At the PBEsol level, the (100) surface of LaCoAl in Pbcm (11.1 Å film) shows a calculated electronic band gap of 0.00 eV.
According to HSE06, a neutral Zr vacancy (site 1 of 5) in Hf2Zr5C3N4 in Cm (42-atom cell, from the pure elements) (remark: doubtful: it includes the strain energy of another functional's geometry) has an E_f of 8.43 eV.
According to PBEsol, the (101) surface of Ag₄Cu₃ in I4/mmm (film 8.4 angstroms in thickness) has a γ_surf of 1.39 J m⁻².
At the HISS level, Cd6SnSi5P9As3 in P1 (middle pair) (remark: doubtful: it includes the strain energy of another functional's geometry) shows a pair interaction energy (negative = attractive) of -0.077 eV.
According to r2SCAN+D3(BJ), Hf3ZrS7Se in P3m1 has an a-axis length of 3.655 Å and a unit-cell edge length c of 23.64 Å.
According to SevenNet-0 (machine-learned potential), a C substitutional on N (site 2 of 3) in Sc₄In₃N₇ in R3 (1/14 substitution) has a substitutional energy of 2.27 eV.
At the PBEsol level, the (10-10) surface of TaMnGe in P-62m (film 22.2 angstroms in thickness) shows a net spin moment of 0.33 Bohr magnetons per atom.
According to r2SCAN, the neutral As vacancy (site 2 of 2) in Ca₃YHf₂As₆ in C2/m (36-atom cell, μi = μi(pure element)) has an E_f of 1.85 eV.
At the HSE06 level, a Hf substitutional on Bi in Na₂InBiI₆ in R3 (1/4 substitution) shows a calculated max. energy gap near EF of 1.720 eV, a net magnetic moment of the simulation cell (spin only) of 1 Bohr magnetons and a largest atomic spin magnetic moment of 0.687 Bohr magnetons.
At the r2SCANh level, ordered Na₀.₅Li₀.₅O in Cm shows a calculated electronic band gap of 2.99 eV.
At the r2SCAN+rVV10 level, Hf substituting for In in CuInTe2 in I-42d (1 in 8) shows a net magnetic moment of the simulation cell (spin only) of 0.926 Bohr magnetons and a largest atomic spin magnetic moment of 0.414 Bohr magnetons.
According to PET-MAD-S 1.6 (machine-learned potential), ThPo₂Br₂ in C2/m has a bulk modulus B0 of 23 GPa.
According to r2SCAN, the (100) surface of ordered In₀.₆Ga₀.₄Sb in I-4m2 (film 6.7 angstroms in thickness) has a γ_surf of 0.50 J m⁻².
At the HSE06 level, Cs2PoI6 in Fm-3m shows a calculated Eg^dir of 2.726 eV.
At the LDA level, the (001) surface of RuCoAl in Cmcm (film 4.2 angstroms in thickness) shows a net spin moment of 0.51 Bohr magnetons per atom.
According to r2SCAN, a Sn substitutional on Sb in Al₈PAs₆Sb in Pmm2 (1/4 substitution) (remark: doubtful) has a substitutional energy of 1.85 eV.
At the MACE-MPA-0 (machine-learned potential) level, a Hg substitutional on Tl in Y₃Tl in R-3m (+0.75% biaxial strain in the (111) plane, 1/9 doping) shows a substitutional energy of 0.11 eV.
According to BLYP, the (010) surface of BaLa₅Sb₆ in C2/m (film 6.9 angstroms in thickness) has a WF of 3.13 eV.
According to r2SCAN, the (110) surface of ordered AgCl₀.₅Br₀.₅ in I-42d (film 6.4 angstroms in thickness) has a γ_surf of 0.11 J m⁻².
According to GW (G0W0 from r2SCAN), neutral Se on the Te site (next to 1 Ga and 2 In) in InGa₇Te₂Se₆ in P1 (32-atom host supercell) has a calculated max. energy gap near EF of 1.230 eV and a calculated occupied-unoccupied gap of 1.230 eV.
At the r2SCAN+D4 level, a Ba substitutional on Cs in Cs₂ZnS₂ in Ibam (1/12 substitution) (remark: doubtful: the run may have ended in a false, metastable or unconverged electronic or spin state) shows a net magnetic moment of the simulation cell (spin only) of 0.000 Bohr magnetons and a largest atomic spin magnetic moment of 0.000 Bohr magnetons.
At the r2SCAN+rVV10 level, a Pb substitutional on Ge in iron digermanide (FeGe₂) in I4/mcm (1/16 substitution) shows a DOS near EF (about ±0.4 eV) of 0.412 states/eV per atom, a near-EF spin polarization of -6.82 %, a net magnetic moment of the simulation cell (spin only) of 14.92 Bohr magnetons and a largest atomic spin magnetic moment of 2.188 Bohr magnetons.
According to r2SCAN, a (10-10) film of Ti6SnSb2 (about 12 Å thick (on the ordered crystal's own axes), with Ta for the outermost Ti) has a WF of 4.19 eV.
At the r2SCAN level, an Au substitutional on Pd (site 2 of 3) in La₂Pd₄AgSi₃ in P-4m2 (1/16 substitution) shows a DOS near EF (about ±0.4 eV) of 0.517 states/eV per atom.
At the r2SCAN+SOC level, a Ge substitutional on Sb in ZrSbSe in C2/m (1/10 substitution) shows a DOS near EF (about ±0.4 eV) of 0.219 states/eV per atom.
According to PBEsol, Si substituting for As (site 3 of 6) in GaAl3B2As6 in P3m1 (1 in 24) (remark: doubtful) has a net magnetic moment of the simulation cell (spin only) of 0.351 Bohr magnetons and a largest atomic spin magnetic moment of 0.060 Bohr magnetons.
At the MN15 level, a vanadium substitutional on Si in beta-K2SO4-type barium orthosilicate (1/4 substitution) (remark: doubtful) shows a calculated max. energy gap near EF of 4.806 eV.
According to HSE06, the neutral Ru vacancy (next to 4 Co, 4 Ru and 4 Ta) in Ta₂Ru₃Co₃ in P4mm (32-atom cell, μi = μi(pure element)) (remark: doubtful: it includes the strain energy of another functional's geometry) has an E_f of 2.77 eV.
At the PBEsol level, the neutral Ga vacancy (site 1 of 4) in InGa₂P₃ in P3m1 (36-atom host supercell) (remark: doubtful) shows a net magnetic moment of the simulation cell (spin only) of 0.203 Bohr magnetons and a largest atomic spin magnetic moment of 0.023 Bohr magnetons.
At the HSE06 level, the (100) surface of Ir3Cu4Al3 in P2/m (16.9 Å film) (remark: doubtful: it includes the strain energy of another functional's geometry) shows a γ_surf of 1.93 J m⁻².
According to r2SCAN+D3(BJ)-ATM, a sheet of SnGeSSe3 in P21/m (2 layers) has an ionization potential of 6.13 eV.
According to r2SCAN, the (100) surface of β-PtO2 in Pnnm (8.9 Å film) has a γ_surf of 1.95 J m⁻².